Simulation summary

LAK on r2SCAN geometries predicts that an O atom (bonded to 1 In and 2 Ga at 1.84 to 2.15 Å) in amorphous InGaZnO_x (In/Ga/Zn molar ratio 2/1/1) (quenched structure 6, no defects) (remark: such values missed their lab check; a learned potential made the glass) has a ¹⁷O NMR quadrupolar coupling parameter C_Q of 4.65 MHz.
harmonic transition-state theory on RPBE//rev-vdW-DF2 gives the reaction SiHN(C(CH3)(NCH(CH3)2))(CH(CH3)2)* → iPr-amd* + SiH* on Ni/Si-terminated NiSi(010) (axes b < a < c) (iPr-amd: N,N'-diisopropylacetamidinate) a log10 kf(200 °C) in s⁻¹ of 12.0, a log10 kf(300 °C) in s⁻¹ of 12.2, a log10 kf(400 °C) in s⁻¹ of 12.4 and a log10 of the reverse rate constant in s⁻¹ at 300 °C, per site at unit coverages of 5.7.
scalar-relativistic MP2 gives a free pair of neutral manganese and ruthenium atoms (spin treatment: unrestricted, state: lowest found) (remark: unlike r2SCAN's) a difference between the numbers of majority- and minority-spin electrons at 1.3 Å of 1 and a difference between the numbers of majority- and minority-spin electrons at 1.6 Å of 1.
PBE0-D3(BJ)/SMD//B3LYP-D4 gives Si–Ge oxidation by HO2⁻(aq) in SiGe modeled as the Si(GeH3)2(OH)-GeH3 cluster (3 extra explicit H2O, [etchant] = 1 M, multistep oxidation pathway) (remark: this method missed its lab check) a relative Gibbs energy of the pre-reactive complex (25 °C, separated reactants as zero) of -19.2 kJ/mol, a G_rel of the 1st TS (forming Si–O bond, 25 °C, zero at separated reactants) of 28.2 kJ/mol, a Gibbs free energy of the intermediate (adduct) relative to the separated reactants at 25 °C of 6.3 kJ/mol, a ΔG(isolated reactants → TS2) at 25 °C (Ge-O formation, Si-Ge and O-O cleavage and H transfer in TS2) of 8.7 kJ/mol and a relative Gibbs energy of the post-reaction complex (25 °C, separated reactants as zero) of -430.8 kJ/mol.
r2SCAN predicts that an In atom (bonded to 6 O; 2.68 Å from the defect) at interstitial H (charge +1; as a hydroxyl; nearest metals Zn at 2.4 Å, In at 2.6 Å, Ga at 2.6 Å, In at 2.7 Å and In at 2.8 Å) in amorphous InGaZnO_x (In/Ga/Zn molar ratio 10/1/1) (remark: not checked against measurements; a learned potential made the glass; without the cell's charged background, about 0.2 eV higher per unit of positive charge; with the core hole its sign may differ) has an initial-state In 1s binding energy relative to the average for indium in the defect-free film of 0.13 eV and a defect-induced initial-state shift in the In 1s binding energy of the same atom of 0.19 eV.
HSE06 predicts that interstitial O in a stack with an a-Al2O3 dielectric and W(110) top and bottom electrodes (at interface 2, 1.5 Å away from the last atomic plane of the electrode, 8.8×10¹³ cm⁻²) (remark: one site in one model; unstable Bader basins) has a number of electrons transferred from the defect to the electrode (Bader) of -1.13 and a Bader partial charge of O of -1.39 e.
HSE06 predicts that a vacancy of W in free-standing monolayer WSe2 (2H) under 2% biaxial compression (remark: not checked against measurements) has an E_f(q = 0), μ_W = μ(bcc W) of 6.20 eV, a formation energy at q = 0 under tungsten-rich conditions of 6.20 eV and a formation energy at q = 0 under selenium-rich conditions of 4.29 eV.
B3LYP-D4/C-PCM predicts that the intermediate (INT) along the aqueous-phase pathway for Si–O bond breaking by the OH⁻ anion in the Si(OH)2F-OSi(OH)3 cluster model of SiO2 (3 further explicit waters, etchant at 1 mol/L, associative path; at this point: adduct) has a Si–O(leaving group) distance of 1.717 Å.
r2SCAN+rVV10 predicts that a C atom (bonded to 3 H and S) of intact adsorbed MeSH on bare Ir(111) slab (coverage 0.98 × 10¹⁴ cm⁻²) has a length of the C–H bond of 1.09 Å, a length of the C–S bond of 1.81 Å and a height z (z = 0 at the top heavy atom of the adsorbate-free surface) of 3.2 Å.
optB88-vdW//rev-vdW-DF2 gives Al/Ni-terminated NiAl(110) with adsorbed CH3CH(CH3)NCHCH3 (remark: the same calculation in rev-vdW-DF2 missed its lab check on binding energies) a Gibbs free energy change on adsorption (harmonic) at 200 °C and 10 Pa of 0.24 eV, a Gibbs free energy change on adsorption (harmonic) at 300 °C and 10 Pa of 0.51 eV and a Gibbs free energy change on adsorption (harmonic) at 400 °C and 10 Pa of 0.77 eV.
r2SCAN predicts that Ag on Cu's site in CuAl2 (I4/mcm) has a relaxation volume in a 192-site supercell of 9.4 Å³, a nearest defect atom–Cu distance of 2.47 Å and a QTAIM charge of the Ag defect atom of -2.21 e.
r2SCAN gives slip by [001] on (110) in RuSi (Pm-3m) (remark: not checked against measurements) an unstable stacking energy, atoms relaxed only perpendicular to the fault plane of 1303 mJ/m², a u_max/u_slip on the γ-line, with relaxation only perpendicular to the slip plane of 0.5 and a maximum restoring stress, relaxation along the plane normal only of 12.73 GPa.
r2SCAN with semicore states gives an O atom (bonded to 3 In and 1 Ga at 1.86 to 2.45 Å) in amorphous phase of InGaZnO4 (270 K/ps quench) (quenched structure 1, no defects) (remark: such values missed their lab check; a learned potential made the glass) a ¹⁷O NMR quadrupolar coupling parameter C_Q of 3.20 MHz.
RPBE//rev-vdW-DF2 gives CH3CO adsorbed on the Rh(211) surface (remark: the same calculation in rev-vdW-DF2 missed its lab check) a formation energy referenced to gas-phase CH4, H2O and H2 of 2.00 eV.
DD-RSH-CAM predicts that the Ag_Cd defect in hexagonal cadmium sulfide (remark: a charge may not be stable; a lower state may be missing; a further charge may be stable; this method missed its lab check) has a highest stable defect charge state of 1 e and a minimum stable charge state of -1 e.
r2SCAN gives an O atom (bonded to 2 In and 1 Zn; 3.19 Å from the defect) at interstitial H (charge +1; as a hydroxyl; nearest metals Ga at 2.4 Å, In at 2.6 Å, In at 2.6 Å, Zn at 2.7 Å and Zn at 2.9 Å) in amorphous InGaZnO_x (In/Ga/Zn molar ratio 1/3/6) (remark: not checked against measurements; a learned potential made the glass; without the cell's charged background, about 0.2 eV higher per unit of positive charge; with the core hole its sign may differ) an initial-state O 1s binding energy relative to the average for oxygen in the defect-free film of -0.36 eV and a defect-induced initial-state shift in the O 1s binding energy of the same atom of 0.08 eV.
rev-vdW-DF2 gives V4P3 (Cmcm, no. 63) a maximum phonon frequency without non-analytical term correction (NAC) of 485 1/cm, a zero-point energy of 0.053 eV per atom and a lattice vibrational entropy at T = 298 K per mol of formula units of 145.4 J/(mol K).
rev-vdW-DF2//r2SCAN+rVV10 gives the etch step (*O)SiF3 + HF(g) + HF(g) → *OH + HF(g) + SiF4(g) (HF breaking the last Si-O back bond, with a second HF as the proton's relay; once the site has reacted with 1 HF) on (0001) face of alpha-quartz SiO2 bearing 9.7 fluorine atoms per square nanometer (1.44 nm² surface cell) (remark: not checked against measurements; a lower adsorbed state, with the proton already passed, may exist) an energy of co-adsorption of both molecules prior to reaction (exothermic negative) of -0.55 eV.
B3LYP-D4/C-PCM predicts that the second transition state in the aqueous cleavage of the Si-Ge bond of Si(OSiH3)3-GeH3 (a cluster model of SiGe under its native oxide) by OH⁻ (3 further explicit waters, etchant at 1 mol/L, associative path; at this point: Si-Ge breaks) has a Si–Ge(leaving group) distance of 2.884 Å and an imaginary-mode frequency νi (magnitude) of 88 1/cm.
PBEsol ΔSCF on r2SCAN+rVV10 geometries gives an O atom (in C2H6AlO; bonded to H and Al; accepting an H bond from O) of the adsorbed product of the step O-AlEt2* + H2O → O-AlEt(OH)* + C2H6 (earlier: AlEt3 monomer binds at O-H and loses Et as C2H6) on hydroxylated α-Al2O3(0001) (15.3 bridging OH/nm²) (coverage 0.73 × 10¹⁴ cm⁻²) (remark: its lab check passed, but had no case like this; the product may have lower forms) an O 1s binding energy (referenced to the vacuum level of the adsorbate-free surface, calibrated to one measured line) of 535.92 eV and a XPS chemical shift of O 1s from the substrate component of 1.58 eV.
r2SCAN gives an In atom (bonded to 5 O; to 6 O without the defect; 2.89 Å from the defect) at interstitial H (charge -1; as H on metal; nearest metals Zn at 1.7 Å, In at 1.9 Å, In at 2.9 Å, Zn at 3.1 Å and In at 3.5 Å) in amorphous InGaZnO_x (In/Ga/Zn molar ratio 5/1/3) (remark: such values missed their lab check, which had only other elements; a learned potential made the glass; usually not the lowest form at this charge; includes a lasting rearrangement of the glass) a C_Q(¹¹⁵In) of 307 MHz and an electric field gradient asymmetry parameter of 0.53.
ωB97M-V//ωB97X-D3(BJ) predicts that gaseous ZrHCl (name: chlorohydridozirconium) (remark: the singlet is spin-contaminated, so the true gap is probably about twice this) has a singlet–triplet electronic energy gap (ES − ET) of 0.10 eV.
r2SCAN predicts that ZnO (space group P63mc) doped with 2.6×10²¹ cm⁻³ In (6.25% of the Zn sublattice) (periodic dopants in the neutral charge state, lattice vectors of the r2SCAN-relaxed undoped host, spin-orbit effects omitted) (remark: the same calculation in HSE06 missed its lab check) has an optical effective mass of electrons m*_opt of 0.608 m_0 and an intraband plasma frequency of 2.45 eV.
LDA predicts that oxygen-deficient Pb-doped rutile TiO2 (1 Ti-site Pb and 1 O vacancy in 8 f.u.) (lowest-energy configuration in the search, zero-stress geometry, symmetry Cm, a ≤ b along the parent rutile axes) (remark: not checked against measurements; the rutile cell is partly reconstructed; undoped rutile TiO2 comes out much too soft; includes local shifts around the defects) has an average Ti polar off-centering along a of 0.002 Å, an average Ti polar off-centering along b of 0.002 Å and an average polar displacement of Ti along c of 0.102 Å.
RPBE on rescaled rev-vdW-DF2 geometries predicts that P in place of one Ta atom 1.3 Å below the Al-terminated Al3Ta(110) surface (P relaxes off the site) (remark: the same calculation in rev-vdW-DF2 missed its lab check on pure metals) has a ΔE_sub (P from PH3(g) − 3/2 H2(g), Ta to Ta(s)) of 1.92 eV and an energy of segregation from the corresponding site 4.0 Å deep to this site (negative if favorable) of -0.23 eV.
ωB97M-V/SMD//B3LYP-D4 gives the first transition state in the aqueous cleavage of the Si-H bond of SiH-H on an edge of a ten-atom cage cut from silicon and capped with H, as on a (100) face (a cluster model of silicon) by HF2⁻ (3 further explicit waters, etchant at 1 mol/L, associative path; at this point: Si-F forms) (remark: a structure keeps a stray imaginary mode; the vibrations don't confirm a saddle) a Wiberg index of the scissile Si–H bond to the leaving group of 0.81, a central Si atomic charge (IAO) of 0.40 e, an intrinsic atomic orbital (IAO) charge of the departing hydrogen of -0.26 e and a bond order (Wiberg) of the nascent Si–F bond of 0.21.
r2SCAN ΔSCF on HSE06 geometries gives a Si atom (bonded to 1 H at 1.49 Å, 1 O at 1.63 Å and 2 Si at 2.29 to 2.32 Å; bonded to the added H; 2.3 Å into the Si from the interface) at an O vacancy with added H (charge 0; spin moment 1 μB; 1.1 Å into the Si from the interface) in a stack of SiO2 on (001) silicon (model 2) (remark: atoms' shifts narrowly missed their lab check; one small model of the interface; the mean of any spin-split line; the passivant doesn't stay bonded at the defect; the frozen core made Si's shifts 12% too large in test molecules) a change in the same atom's Si 2p binding energy on introducing the defect of -0.29 eV.
RPBE on r2SCAN+rVV10 geometries gives a single Cr adatom on suspended graphene with one C vacancy, biaxially stretched by 6% (remark: not checked against measurements; leaving the opening costs more) a through-sheet diffusion barrier from where the atom lands of 1.22 eV.
r2SCAN+rVV10 gives AlCl3 adsorbed on GaN(0001), with three Cl for every four top Ga atoms (coverage 0.95 per nm², intact) (remark: the slab has an unscreened polarization field) a shortest adsorbate–surface Al–Cl distance of 2.54 Å and a largest Δr(Al–Cl) upon adsorption of 0.028 Å.
rev-vdW-DF2 gives epitaxial V strained to the in-plane lattice of Pt(100) (remark: the same calculation in r2SCAN+rVV10 missed its lab check on wetting; a layer relaxed to another structure in this method) a layer 2 addition energy per atom, relative to the equilibrium bulk metal of -0.22 eV and a layer 3 addition energy per atom, relative to the equilibrium bulk metal of -0.01 eV.
r2SCAN gives the Li_i defect in monoclinic hafnium oxide (charge +1, atom: O with 1 Li at 1.81 Å and 3 Hf at 2.11 to 2.16 Å, 1.8 Å from the defect) a net Bader charge on O in the ground state of -1.34 e and a Δq_Bader(O) relative to the pristine bulk of -0.05 e.
r2SCAN ΔSCF predicts that a Ga atom (with a share of the trapped electrons; neighbours O at 1.89, 1.90 and 1.93 Å; nearest metal In at 2.60 Å; 2.55 Å from the defect) at interstitial H (charge -1; as a hydroxyl; nearest metals Ga at 2.5 Å, In at 2.5 Å, Ga at 2.6 Å, Ga at 3.0 Å and Ga at 3.0 Å) in amorphous In-Ga-Zn oxide (In:Ga:Zn = 2:3:1) (remark: not checked against measurements; a learned potential made the glass; it may ionize in a larger cell; metals trap two of the electrons, and in HSE06 such forms are almost never as stable as charge +1; without the cell's charged background, about 0.2 eV higher per unit of positive charge) has a Ga 2p XPS binding energy shift vs. the mean over Ga atoms in the defect-free film of -0.74 eV.